First-principles data

* SrNi₄O₇ (C2/c): PBE+U theoretical gap between filled and empty bands at the mesh's k-points, which can be wider than the band gap (0 if under 0.1 eV) 1.41 eV
* ZrWGa₆ (C2/m), (010) plane strained biaxially by +1%: PBE theoretical band gap 0.00 eV
* PbSi₃C₄ (P3m1), +0.75% uniaxial deformation along [112̄0]: PBE lattice constant a 3.247 Å, lattice constant c 10.80 Å, density 5.688 g/cm³, mean distance to the nearest neighbour 1.925 Å, shortest distance from Pb to its first shell of neighbours 2.151 Å, longest distance from Pb to its first shell of neighbours 2.321 Å
* Fe₂Co₂Ni₃ (I4mm): PBEsol (remark: doubtful: it includes the strain energy of another functional's geometry) formation energy 0.01 eV/atom
* Ta2Si (Fm-3m): rev-vdW-DF2 volume 18.3 Å³/atom
* Sn₂GePb (P4̄m2): r2SCAN density of states within about 0.2 eV of the Fermi level 0.109 states/eV per atom
* Mg₂GeSiO₆ (Cc), uniaxial ε_[010] = +3.6%, ε_⊥ = 0: r2SCAN (remark: doubtful) energy relative to the unstrained cell 5.975 meV/atom
* CsLiNb2O6 (R3m): PBEsol (remark: doubtful: it includes the strain energy of another functional's geometry) formation energy -2.45 eV/atom